DFT results

r2SCAN meta-GGA predicts that neutral antisite Au on the Sb sublattice in AuSnSb2 [I-42d, #122] (32-atom host supercell) has a DOS within ~0.4 eV of EF of 0.431 states/eV per atom.
r2SCAN+rVV10 predicts that a neutral Te vacancy in Ba2AgCuTe2F2 [P-4m2] (32-atom cell, from the pure elements) (remark: doubtful: it includes the strain energy of another functional's geometry) has a formation energy of 2.24 eV.
DFT-LDA gives a neutral vacant I site (2-fold site) in a sheet of YI3 (32-atom host supercell) an ionization potential (IP) of 4.25 eV.
r2SCAN meta-GGA gives the (10-10) surface of V3Mo2Cr4 [P-3m1] (7.2 Å film) a surface energy of 3.48 J m-2.
MVS predicts that the (11-20) face of Pb3Sn2Se5 [R-3m, #166] (slab thickness = 4.3 Å) has an ionization potential (IP) of 5.03 eV.
HLE17 gives the (11-20) face of In4AlP4Sb [Cm, #8] (slab thickness = 6.3 Å) an ionization potential (IP) of 6.11 eV.
r2SCAN+rVV10 predicts that the (010) face of Hf6CoPd2 [Amm2, #38] (slab thickness = 13.7 Å) has a DOS within ~0.2 eV of EF of 0.901 states/eV per atom.
DFT (PBEsol) gives the (010) face of ordered Sc0.75Ga0.25N [C2/m, #12] (slab thickness = 6.2 Å) a CBM depth below vacuum of 2.57 eV.